Calculated properties

GGA-PBEsol gives ordered PtSe0.125S0.875 in P1, No. 1 a PtS–PtSe mixing energy (P42/m endmembers as reference) of 6.237 meV per atom.